Computed values

Task: estimate the LDA result for a 2D sheet of NbWReS6.
Answer: ionization potential 6.0 eV

Q: What does PBE give for a sheet of HfSeO (+0.5% biaxial strain in its plane) (remark: doubtful)?
A: The ionization potential is 3.7 eV.

Q: What does PBEsol give for a sheet of Sn2STe (+4% biaxial strain in its plane)?
A: The ionization potential is 4.6 eV.

Task: estimate the PBE result for a 2D sheet of ordered PbS0.5Se0.5 (remark: doubtful).
Answer: ionization potential 4.4 eV